[r2SCAN-D4//ωB97X-D3(BJ)] gas-phase dissociative ionization e⁻ + Ir(thd)(CO)2 → Ir(CO)2⁺ + thd + 2 e⁻, thd: 2,2,6,6-tetramethyl-3,5-heptanedionato (remark: not checked against measurements; a ground state's spin is unsure): thermodynamic threshold energy at 0 K = 13.31 eV
[ωB97M-V without VV10//ωB97X-D3(BJ)] gaseous Ga(OMe)2, name: dimethoxogallium: dipole moment = 2.32 D
[transition-state theory on r2SCAN+rVV10] hydrogenated amorphous silicon carbonitride (SiCN:H) with 39% H (modelled as Si36N22C28H54), reaction Si-N + CH3OH → Si-OCH3 + H-N of one molecule with one Si-N bond, at one 1.77 Å bond picked as typical, with the attacked Si bonded to 1 N and 3 C, and the leaving N to 3 Si at angles of 113° and 119° to the bond (remark: not checked against measurements; the glass is a bond-switching model; no tunnelling or back reaction): pre-exponential factor including the ZPE term at 900 °C (log10 of the value in s⁻¹) = 13.2
[transition-state theory on ωB97M-V//r2SCAN+rVV10 (no better than guessing on published processes)] a-WO3 vs. a-SiO2 substrate pair (the former modeling W native oxide with 4.1 OH/nm², the latter with 4.1 OH/nm²), initial uptake of (cyclopentadienyl)trimethoxohafnium with no inhibitor, precursor partial pressure 10 Pa (remark: r2SCAN+rVV10 missed its lab check on sticking probabilities; first steps on ideal surfaces, not a film's selectivity; one patch of a glass that a learned potential made; the slab has a lower form; this approach missed its lab check on selectivity; uptake on oxidised W may be too high): log10(rate on oxidised W / rate on SiO2) at 150 °C = 0.0, log10(rate on oxidised W / rate on SiO2) at 250 °C = 0.1, log10(rate on oxidised W / rate on SiO2) at 350 °C = 1.0
[B2GP-PLYP-D3(BJ)//ωB97X-D3(BJ)] the gas-phase dissociative ionization e⁻ + TaHCl3 → TaCl3 + H⁺ + 2 e⁻ (remark: not checked against measurements; a ground state's spin is unsure): thermodynamic threshold energy at 0 K = 16.36 eV
[optB86b-vdW on r2SCAN geometries] W (Pm-3n), diffusion of interstitial Ru (remark: the same calculation in r2SCAN missed its lab check): energy of the highest transition state relative to the substitutional impurity = 7.18 eV
[HSE06 on r2SCAN+rVV10 geometries] monoclinic P21/c ZrO2 with 9.38% cation-site Ni doping and 4.69% of O sites vacant for charge compensation, zero stress, one Zr29Ni3O61 special quasirandom structure (SQS) (remark: not checked against measurements): top of the occupied states relative to that of the polar Pca2_1 phase, anion-aligned = -0.03 eV, conduction-band offset relative to the polar Pca21 phase (anion-aligned) = -0.31 eV
[r2SCAN ΔSCF on r2SCAN+rVV10 geometries] Ru(0001) with one hcp-bound O atom per four top-layer Ru atoms (2×2 periodicity), surface Ru atom (bonded to O and 9 Ru, and to O of the adsorbate; 1.1 Å below the adsorbate-free surface's top heavy atom) beside adsorbed atomic O, adsorbate coverage of 0.99 per nm² (remark: a bond of the surface opens): ruthenium 3d5/2 electron binding energy below the Fermi level after calibration against a single experimental peak = 280.31 eV, E_B(Ru 3d5/2) − E_B(substrate Ru 3d5/2) = 0.32 eV, Ru 3d5/2 core-level shift excluding final-state screening, relative to the same line of the substrate = 0.40 eV, final-state component of the Ru 3d5/2 CLS (referenced to the substrate line) = -0.08 eV
[ωB97M-V//r2SCAN+rVV10] a-SiO2 slab with 4.1 surface OH per nm², reaction [C2H3O2]* + Ru(dmbd)(CO)3 → [C2H3O2]Ru(dmbd)(CO)2* + CO (Ru(dmbd)(CO)3 = tricarbonyl(2,3-dimethylbutadiene)ruthenium) at a full inhibitor layer of acetic acid (bound by AcOH + OH* → C2H3O2* + H2O; 3.4 per nm²), supercell area of 1.45 nm² (remark: not checked against measurements; an unconfirmed saddle; one patch of a glass that a learned potential made; the slab has a lower form): E_TS relative to the separated reactants = 0.85 eV, activation barrier from the adsorbed state = 1.69 eV
[rev-vdW-DF2//r2SCAN+rVV10] amorphous TiO2 with 4.1 OH per nm², reaction [C4H9S]* + Ru(tmm)(CO)3 → [C4H9S]Ru(tmm)(CO)2* + CO (Ru(tmm)(CO)3 = tricarbonyl(trimethylenemethane)ruthenium) at a full inhibitor layer of butanethiol (bound by BuSH + OH* → C4H9S* + H2O; 2.7 per nm²), 1.46 nm² cell (remark: not checked against measurements; from a constrained structure, not a true saddle; one patch of a glass that a learned potential made): E_TS relative to the separated reactants = 0.79 eV, activation barrier from the adsorbed state = 1.45 eV
[r2SCAN+rVV10//rev-vdW-DF2] solid phase of AsCl3, molecular crystal, P212121, Z = 4 (primitive cell) (remark: the same calculation in rev-vdW-DF2 missed its lab check on differences between like compounds; melting and decomposition are ignored): log10 of the -75 °C saturation vapor pressure in Pa = -0.9, log10 of the -25 °C saturation vapor pressure in Pa = 2.0, log10 of the 25 °C saturation vapor pressure in Pa = 4.0, sublimation temperature T_sub at a vapour pressure of 1 mmHg = 250 K
[r2SCAN+rVV10] Si(110), with one H on each top Si atom, etch step (*Si)(*SiH)SiF2 + HF(g) → (*Si)SiF3 + *SiH2 (HF breaking the Si-Si chain bond; once the site has reacted with 1 HF), 1.25 nm² cell (remark: this method missed its lab check on barriers): activation energy from the adsorbed state = 1.17 eV, TS energy relative to isolated reactants = 0.90 eV, reverse barrier = 1.67 eV
[transition-state theory on r2SCAN-D4//PBE0-D3(BJ)] the gas-phase reaction Ti(NMe2)3(OMe) → TiH(NMe2)3 + HCHO (remark: not checked against measurements; the saddle lies below the separated products): log10 of the first-order rate coefficient at the high-pressure limit, in s⁻¹, at 200 °C = -14.7, log10 of the first-order rate coefficient at the high-pressure limit, in s⁻¹, at 300 °C = -9.9, log10 of the first-order rate coefficient at the high-pressure limit, in s⁻¹, at 400 °C = -6.6
[rev-vdW-DF2] the reaction Co(CH2CHCH2)(CO)2* → Co(CH2CHCH2)(CO)* + CO* on Co(0001) (remark: the saddle has no imaginary mode on a rigid slab): r(Co···O) of the scissile bond in the transition structure = 2.43 Å, net atomic Bader charges summed over the adsorbate in the transition state = -1.15 e, ZPE correction to the forward barrier = -0.04 eV
[r2SCAN+rVV10] wurtzite GaN with Gd on 16.7% of the cation sites, stress-free, one quasi-random Ga40Gd8N48 cell: CN_eff(Ga) = 4.0, mean Ga bond length = 1.960 Å, CN_eff(Gd) = 4.0, mean Gd bond length = 2.244 Å, CN_eff(N) = 3.7, mean N bond length = 1.978 Å
[DFT-r2SCAN] corundum (Al2O3), H_i–C_O center, global-minimum configuration found for each charge state (remark: not checked against measurements): relaxation volume ΔV_rel of the +1 charge state, Fermi energy at the valence band edge = 7.4 Å3, relaxation volume at charge +1, Fermi level at the bottom of the conduction band = 15.4 Å3, change in formation energy per unit tensile biaxial strain in the (001) plane for charge state +1 with the Fermi level at the valence band maximum = -126 meV/%, strain derivative of the defect formation energy for uniaxial stress along [100] (tensile strain positive), charge state +1, E_F at the VBM, minimum over defect orientations = -66 meV/%, max ∂E_form/∂ε for [100] uniaxial stress, tension positive, maximum taken over orientations, charge state q = +1, ε_F = VBM = -25 meV/%
[harmonic transition-state theory on RPBE//rev-vdW-DF2] conversion of the ring species cyclo[C(CHCH2)CHCHCHCH]* to cyclo[C(CHCH)CHCHCHCH]* with release of H* onto Al/Co-terminated CoAl(110): log10 of the rate constant of the forward reaction in s⁻¹ at 200 °C = 9.9, log10 of the rate constant of the forward reaction in s⁻¹ at 300 °C = 10.5, log10 of the rate constant of the forward reaction in s⁻¹ at 400 °C = 10.9, log10 of the backward rate constant in site⁻¹ s⁻¹ at 300 °C and unit coverages = 7.8
[DD-RSH-CAM] 4H-CSi, Fe_C, lattice site of multiplicity 2 and Wyckoff letter a, bonded to 4 Si, bond lengths averaging 1.89 Å (remark: less sure for a partly filled d or f shell; this method missed its lab check): charge-state transition level (3+/2+) referenced to the VBM = 0.97 eV, charge-state transition level (3+/2+) under the CBM = 2.36 eV, charge-state transition level (2+/+) referenced to the VBM = 1.58 eV, charge-state transition level (2+/+) under the CBM = 1.76 eV, charge-state transition level (+/0) referenced to the VBM = 2.57 eV, charge-state transition level (+/0) under the CBM = 0.77 eV
[optB88-vdW//rev-vdW-DF2] cyclo[CH2CH2CH2CH2CH2CH2] in the adsorbed state on the (210) facet of TiSi terminated by silicon (Miller indices for b < c < a) (remark: the same calculation in rev-vdW-DF2 missed its lab check): ΔE_ads (negative for stable adsorption) = -0.69 eV, formation energy (reference species: CH4(g), H2(g)) = 3.14 eV
[r2SCAN-D4//ωB97X-D3(BJ)] dissociative ionization of gaseous TiH2Cl2 into TiH2Cl + Cl⁺ + 2 e⁻ by electron impact (remark: not checked against measurements): thermodynamic threshold energy at 0 K = 17.64 eV
[DFT-PBEsol] Mo (Im-3m), adsorbed atomic Cl on the (110) surface, unreconstructed, with the step along [1-11], on the vicinal (5 4 -1) surface with terraces 11.5 Å wide, one Cl per 8.1 Å of step, with Cl in the terrace's middle, bonded to 3 Mo of the terrace: height relative to the unrelaxed terrace = 1.82 Å, nearest Cl–Mo separation = 2.47 Å
[PBE0-D3(BJ)//ωB97X-D3(BJ)] dissociation of an isolated CuCl(N2) molecule into Cu(N2) and Cl⁻ upon capture of a free electron (remark: not checked against measurements; a ligand is only loosely held, with no true bond): thermodynamic threshold energy at 0 K = 1.19 eV
[r2SCAN with HSE06 band edges] Ge, Br_Ge (remark: a charge may not be stable; a further charge may be stable; this method missed its lab check): maximum stable charge state = 2 e
[DFT-r2SCAN] low-density a-InGaZnO4 model with ρ = 5.53 g·cm⁻³, Ga atom (bonded to 4 O at 1.83 to 1.85 Å), undefected host, quenched structure no. 4 (remark: such values missed their lab check; a learned potential made the glass): ⁷¹Ga quadrupolar coupling constant C_Q = 8.8 MHz, quadrupolar asymmetry = 0.88